SevenNet-0 (machine-learned potential) run on intermetallic SrMgLaIn in No. 99 finished: compression modulus = 33 GPa
MACE-MPA-0 (machine-learned potential) run on intermetallic Ta2AgPd3Cu2 in No. 139 finished: compression modulus = 150 GPa